Q: What does binary-encounter-Bethe (BEB) theory on Hartree-Fock orbitals with an ωB97M-V threshold give for gaseous TiCp (name: (cyclopentadienyl)titanium) (remark: not checked against measurements; Hartree-Fock's electronic state may differ from DFT's; a ground state's spin is unsure)?
A: The electron-impact total ionization cross section (TICS) at 8 eV is 1.39 Å², the electron-impact total ionization cross section (TICS) at 10 eV is 2.45 Å², the electron-impact total ionization cross section (TICS) at 12 eV is 3.76 Å², the electron-impact total ionization cross section (TICS) at 15 eV is 5.37 Å², the electron-impact total ionization cross section (TICS) at 20 eV is 8.22 Å² and the electron-impact total ionization cross section (TICS) at 30 eV is 12.1 Å².

Q: What does ωB97M-V//PBE0-D3(BJ) give for the gas-phase reaction AlMe2Cl + HF → AlMeFCl + CH4 (remark: not checked against measurements; the reactants first form a complex; the barrier from the reactants' complex may be much higher)?
A: The enthalpy of activation at 298 K (one step, relative to separated reactants) is -22.3 kJ mol⁻¹, the single-step Gibbs energy of the transition state relative to separated reactants at 298 K and 1 bar is 20 kJ mol⁻¹, the single-step Gibbs energy of the transition state relative to separated reactants at 500 K and 1 bar is 49 kJ mol⁻¹ and the single-step Gibbs energy of the transition state relative to separated reactants at 700 K and 1 bar is 78 kJ mol⁻¹.

Task: estimate the LAK on r2SCAN geometries result for an O atom (bonded to 1 In, 1 Ga and 1 Zn; to 1 In, 2 Ga and 1 Zn without the defect; 3.14 Å from the defect) at an O vacancy (charge +2; the missing O was bonded to 1 In and 2 Zn; nearest metals Zn at 1.9 Å, Zn at 2.3 Å, In at 2.4 Å, Zn at 3.3 Å and In at 3.3 Å) in melt-quenched amorphous InGaZnO4 (quench rate 270 K/ps) (remark: such values missed their lab check; a learned potential made the glass).
Answer: C_Q(¹⁷O) 2.87 MHz

Q: What does r²SCAN give for an O atom (bonded to 2 In and 1 Zn; 3.66 Å from the defect) at an O vacancy holding two H (charge 0; as two H on metals; the missing O was bonded to 4 In; nearest metals In at 2.3 Å, In at 2.6 Å, In at 2.6 Å, In at 2.8 Å and Zn at 3.0 Å) in amorphous In-Zn-O with In:Zn = 1:2 (remark: such values missed their lab check; a learned potential made the glass)?
A: The C_Q(¹⁷O) is 3.58 MHz and the asymmetry parameter η of the electric field gradient tensor is 0.11.

Task: estimate the HSE06+D3(BJ) result for a twofold-coordinated O with a dangling bond (bonded to two Al) near the a-Al2O3/monolayer-MoS2 interface (1.2 Å into the amorphous Al2O3 from interface 1) (remark: one site in one model).
Answer: integrated spin density in charge state -1 0.00 Bohr magnetons, minimum bond length at the O atom (O–Al bond), charge state -1 1.705 Å and IAO charge on the oxygen atom (q = -1) -0.97 e

Task: estimate the ωB97M-V//ωB97X-D3(BJ) result for gaseous NiCpF (name: (cyclopentadienyl)fluoronickel) (remark: not checked against measurements; the double hybrid and the other functionals disagree).
Answer: adiabatic electron affinity 1.23 eV

Task: estimate the r2SCAN + T-matrix and Boltzmann transport result for Y incorporated on the B sublattice in cubic BAs (neutral, Y relaxed off the site, like an interstitial beside a vacancy, 1e20 defects/cm³) (remark: this method missed its lab check).
Answer: lattice thermal conductivity (LTC) at T = 200 K 125 W/(m K), lattice thermal conductivity (LTC) at T = 400 K 78.8 W/(m K) and lattice thermal conductivity (LTC) at T = 600 K 63.7 W/(m K)

Q: What does r2SCAN ΔSCF on r2SCAN+rVV10 geometries give for a surface Al atom (bonded to F and 4 O, and to P of the adsorbate; 1.8 Å below the adsorbate-free surface's top heavy atom) beside intact adsorbed PH3 on a-Al2O3 with F coverage of 7.2 nm⁻² (coverage 0.90 per nm²) (remark: its lab check passed, but had no case like this; one small patch, and a learned potential made the glass; the surface is metastable, as it has a lower form)?
A: The Al 2p3/2 CLS relative to the substrate component is 0.54 eV, the initial-state term of ΔEB(Al 2p3/2) relative to the substrate line is 0.57 eV and the final-state (screening) contribution to the Al 2p3/2 binding energy shift from the substrate line is -0.03 eV.